DFT results

At the ωB97M-V/SMD//B3LYP-D4 level, hydrolytic cleavage of the aluminum–nitrogen bond of the AlN model compound Al(OH)2(H2O)-NHAl(OH)2(H2O) by H3O⁺ in aqueous acid (3 further explicit waters, etchant at 1 mol/L, hydrolysis) (remark: this method missed its lab check; the metal has fewer neighbors than in many solids, so may react far more easily than its film; the metal may hold too few waters; ωB97M-V's barriers on metals are below measured ones; forms with a further bridge, which can be much lower, were left out) shows a gas-phase electronic part of the Gibbs energy barrier at 25 °C of 49.5 kJ/mol, a continuum solvation part of the Gibbs energy barrier at 25 °C of 29.6 kJ/mol, a zero-point part of the Gibbs energy barrier at 25 °C of -14.6 kJ/mol, a thermal enthalpy part of the Gibbs energy barrier at 25 °C of 0.8 kJ/mol and an entropic (-TΔS) part of the Gibbs energy barrier at 25 °C of -3.4 kJ/mol.
According to ωB97M-V/SMD//B3LYP-D4, the cleavage of the Ge–H bond in the GeH(SiH3)(OH)–H cluster model of SiGe by HF2⁻ in aqueous solution (3 further explicit waters, etchant at 1 mol/L, associative path) (remark: this method missed its lab check; ωB97M-V's barriers for Ge and SiGe are far above those from measured etch rates) has a gas-phase electronic part of the Gibbs energy barrier at 25 °C of 3.0 kJ/mol, a continuum solvation part of the Gibbs energy barrier at 25 °C of 54.1 kJ/mol, a zero-point part of the Gibbs energy barrier at 25 °C of 5.4 kJ/mol, a thermal enthalpy part of the Gibbs energy barrier at 25 °C of -0.2 kJ/mol and an entropic (-TΔS) part of the Gibbs energy barrier at 25 °C of 53.0 kJ/mol.
At the ωB97M-V/SMD//B3LYP-D4 level, the aqueous cleavage of the Si-H bond of Si(SiH3)F2-H (a cluster model of silicon) by HF2⁻ (3 further explicit waters, etchant at 1 mol/L, associative path) (remark: this method missed its lab check) shows a gas-phase electronic part of the Gibbs energy barrier at 25 °C of 82.8 kJ/mol, a continuum solvation part of the Gibbs energy barrier at 25 °C of -42.5 kJ/mol, a zero-point part of the Gibbs energy barrier at 25 °C of -7.3 kJ/mol, a thermal enthalpy part of the Gibbs energy barrier at 25 °C of -3.7 kJ/mol and an entropic (-TΔS) part of the Gibbs energy barrier at 25 °C of 7.8 kJ/mol.
At the ωB97M-V/SMD//B3LYP-D4 level, the aqueous cleavage of the Si-Si bond of Si(OSiH3)2(SiH3)-SiH3 (a cluster model of silicon under its native oxide) by HF2⁻ (3 further explicit waters, etchant at 1 mol/L, associative path) (remark: this method missed its lab check; B3LYP-D4 and ωB97M-V disagree, so the saddle may be misplaced) shows a gas-phase electronic part of the Gibbs energy barrier at 25 °C of -88.3 kJ/mol, a continuum solvation part of the Gibbs energy barrier at 25 °C of 68.8 kJ/mol, a zero-point part of the Gibbs energy barrier at 25 °C of 13.6 kJ/mol, a thermal enthalpy part of the Gibbs energy barrier at 25 °C of -3.3 kJ/mol and an entropic (-TΔS) part of the Gibbs energy barrier at 25 °C of 65.8 kJ/mol.
At the ωB97M-V/SMD//B3LYP-D4 level, aqueous-phase scission by HCl of the In–O linkage in the [In(OH)3–OSi(OH)3]⁻ cluster representing a silicate of indium (3 further explicit waters, etchant at 1 mol/L, its parts already together, a path on which the metal first binds the new group) (remark: this method missed its lab check; the metal has fewer neighbors than in many solids, so may react far more easily than its film; the metal may hold too few waters; ωB97M-V's barriers on metals are below measured ones; forms with a further bridge, which can be much lower, were left out) shows a gas-phase electronic part of the Gibbs energy barrier at 25 °C of 36.3 kJ/mol, a continuum solvation part of the Gibbs energy barrier at 25 °C of 8.5 kJ/mol, a zero-point part of the Gibbs energy barrier at 25 °C of -10.6 kJ/mol, a thermal enthalpy part of the Gibbs energy barrier at 25 °C of -3.0 kJ/mol and an entropic (-TΔS) part of the Gibbs energy barrier at 25 °C of 4.8 kJ/mol.
At the ωB97M-V/SMD//B3LYP-D4 level, the aqueous cleavage of the Si-N bond of Si(NHSiH3)(OSiH3)(OH)-NHSiH3 (a cluster model of silicon oxynitride) by acid hydrolysis with H3O⁺ (3 further explicit waters, etchant at 1 mol/L, associative path) (remark: this method missed its lab check; ωB97M-V's Si-N barriers are far below those from measured etch rates) shows a gas-phase electronic part of the Gibbs energy barrier at 25 °C of -72.5 kJ/mol, a continuum solvation part of the Gibbs energy barrier at 25 °C of 31.1 kJ/mol, a zero-point part of the Gibbs energy barrier at 25 °C of 26.3 kJ/mol, a thermal enthalpy part of the Gibbs energy barrier at 25 °C of -9.3 kJ/mol and an entropic (-TΔS) part of the Gibbs energy barrier at 25 °C of 75.5 kJ/mol.
At the ωB97M-V/SMD//B3LYP-D4 level, Ge–O bond cleavage in Ge(OH)3-OSi(OH)3, a cluster model of oxidized SiGe, via acidic hydrolysis with H3O⁺ in aqueous solution (3 further explicit waters, etchant at 1 mol/L, associative path) (remark: this method missed its lab check; probably too high, as the hydronium must stay beside the bond) shows a gas-phase electronic part of the Gibbs energy barrier at 25 °C of -56.8 kJ/mol, a continuum solvation part of the Gibbs energy barrier at 25 °C of 36.2 kJ/mol, a zero-point part of the Gibbs energy barrier at 25 °C of 18.5 kJ/mol, a thermal enthalpy part of the Gibbs energy barrier at 25 °C of -7.8 kJ/mol and an entropic (-TΔS) part of the Gibbs energy barrier at 25 °C of 73.4 kJ/mol.
At the ωB97M-V/SMD//B3LYP-D4 level, the aqueous oxidation of the Si-C bond of SiF3-CH3 (a cluster model of a low-k organosilicate) by H2O2 (3 further explicit waters, etchant at 1 mol/L, multistep oxidation) (remark: this method missed its lab check; probably too high, as this functional overestimates saddles with a long O-O bond) shows a gas-phase electronic part of the Gibbs energy barrier at 25 °C of 92.6 kJ/mol, a continuum solvation part of the Gibbs energy barrier at 25 °C of -3.6 kJ/mol, a zero-point part of the Gibbs energy barrier at 25 °C of 1.6 kJ/mol, a thermal enthalpy part of the Gibbs energy barrier at 25 °C of -0.7 kJ/mol and an entropic (-TΔS) part of the Gibbs energy barrier at 25 °C of 51.2 kJ/mol.
At the ωB97M-V/SMD//B3LYP-D4 level, the aqueous cleavage of the Si-C bond of Si(OH)3-CH=CH2 (a cluster model of a low-k film, as made or after a plasma) by HF (3 further explicit waters, etchant at 1 mol/L, associative path) (remark: this method missed its lab check) shows a gas-phase electronic part of the Gibbs energy barrier at 25 °C of 81.1 kJ/mol, a continuum solvation part of the Gibbs energy barrier at 25 °C of -6.9 kJ/mol, a zero-point part of the Gibbs energy barrier at 25 °C of 6.7 kJ/mol, a thermal enthalpy part of the Gibbs energy barrier at 25 °C of -3.6 kJ/mol and an entropic (-TΔS) part of the Gibbs energy barrier at 25 °C of 58.5 kJ/mol.
According to ωB97M-V/SMD//B3LYP-D4, the aqueous cleavage of the Si-C bond of Si(OH)3-C2H5 (a cluster model of a low-k film, as made or after a plasma) by water (3 further explicit waters, in pure water, dissociative path) (remark: this method missed its lab check) has a gas-phase electronic part of the Gibbs energy barrier at 25 °C of 146.4 kJ/mol, a continuum solvation part of the Gibbs energy barrier at 25 °C of 11.1 kJ/mol, a zero-point part of the Gibbs energy barrier at 25 °C of 0.5 kJ/mol, a thermal enthalpy part of the Gibbs energy barrier at 25 °C of -3.8 kJ/mol and an entropic (-TΔS) part of the Gibbs energy barrier at 25 °C of 51.3 kJ/mol.
According to ωB97M-V/SMD//B3LYP-D4, the aqueous cleavage of the Si-Si bond of Si(OSiH3)(SiH3)(OH)-SiH3 (a cluster model of silicon with oxygen) by HF2⁻ (3 further explicit waters, etchant at 1 mol/L, associative path) (remark: this method missed its lab check) has a gas-phase electronic part of the Gibbs energy barrier at 25 °C of -109.2 kJ/mol, a continuum solvation part of the Gibbs energy barrier at 25 °C of 90.7 kJ/mol, a zero-point part of the Gibbs energy barrier at 25 °C of 10.3 kJ/mol, a thermal enthalpy part of the Gibbs energy barrier at 25 °C of -1.6 kJ/mol and an entropic (-TΔS) part of the Gibbs energy barrier at 25 °C of 57.4 kJ/mol.
At the ωB97M-V/SMD//B3LYP-D4 level, the reaction of water with SiF3–CH2CH2SiH3 (model compound for SiC or SiCO) that cleaves the Si–C linkage in aqueous solution (3 further explicit waters, in pure water, associative path) (remark: this method missed its lab check) shows a gas-phase electronic part of the Gibbs energy barrier at 25 °C of 131.4 kJ/mol, a continuum solvation part of the Gibbs energy barrier at 25 °C of -29.0 kJ/mol, a zero-point part of the Gibbs energy barrier at 25 °C of -1.8 kJ/mol, a thermal enthalpy part of the Gibbs energy barrier at 25 °C of -2.7 kJ/mol and an entropic (-TΔS) part of the Gibbs energy barrier at 25 °C of 50.5 kJ/mol.